Simulation summary

At the HSE06 level, VAuAl intermetallic [P6_3/mmc, No. 194] (remark: not the ground state; without LO-TO splitting) shows a highest zone-center phonon frequency of 310 cm-1.
At the vdW-DF-cx level, Cd4TeO3 [P-43m] (remark: doubtful: it includes the strain energy of another functional's geometry) shows a formation energy of -0.74 eV/atom.
According to PBEsol, YLuO2H2 [P-4m2] (remark: without LO-TO splitting) has a highest zone-center phonon frequency of 1175 cm-1.
According to optPBE-vdW, Sr2HfS4 [I4/mmm] has an elastic constant C13 of 34.41 GPa, an elastic constant C33 of 117.7 GPa, an elastic constant C44 of 24.01 GPa, a Poisson's ratio (Hill average) of 0.287, a longitudinal speed of sound in a polycrystal of 4.882 km/s and a transverse speed of sound in a polycrystal of 2.669 km/s.